[SevenNet-l3i5 (machine-learned potential)] TaAs [P63mc]: volume = 20.7 Å³ per atom